DFT results

With PBEsol, we obtain for a Mg_i center in baddeleyite-type HfO2 (charge state +2) a Mg–O distance (4th nearest O atom) of 2.02 angstrom, a bond-stretching force constant k between Mg and its 4th closest O atom of 3.7 eV/Å², a Mg–O distance (5th nearest O atom) of 2.10 angstrom, a bond-stretching force constant k between Mg and its 5th closest O atom of 1.7 eV/Å², a nearest-neighbor Mg–Hf distance of 2.51 angstrom and a Mg–Hf stretching force constant for the nearest Hf atom of 10.0 eV/Å².